Calculated properties

Hf₂B₃ in Cmcm was studied in DFT (r2SCAN), where its computed E_gap equals 0.00 eV. TlEu(CO₃)₂ in C2/c was studied in DFT (r2SCAN), where its dNN(C–O) equals 1.26 Å, its dNN(Eu–O) equals 2.36 Å and its dNN(Tl–O) equals 2.84 Å.